Ru(acac)2(CO)$_{2}$* → Ru(acac)(CO)$_{2}$* + acac* on Ru(10$\bar{1}$5) with 5.9 O nm⁻² preadsorbed, 1.69 nm² cell, acac: acetylacetonate | rev-vdW-DF2 (remark: this method missed its lab check on clean surfaces' barriers; the layer rearranges into a higher form than its reference, and a lower one may exist; the search may have missed a lower arrangement of the layer; the clean surface was searched harder than the layer; DFT didn't follow the whole path; the clean surface's value is doubtful; it binds differently on the clean surface) | change in transition-state energy from the clean surface, with both energies relative to the gas: 2.52 eV